Computed values

a single W adatom on Cu(100) with Mg in a quarter of its top layer by transition-state theory on PBEsol with r2SCAN+rVV10's prefactor (remark: not checked against measurements; the adatom is metastable, as it's lower once it enters or rearranges the surface; functionals disagree on its spin; the added element's arrangement is assumed; the prefactor is assumed, and may be tenfold off) => rate constant kex(25 °C) per path for exchange with a surface atom 860000 s⁻¹, rate constant kex(100 °C) per path for exchange with a surface atom 1.8e+07 s⁻¹, rate constant kex(250 °C) per path for exchange with a surface atom 5.6e+08 s⁻¹, rate constant kex(400 °C) per path for exchange with a surface atom 3.8e+09 s⁻¹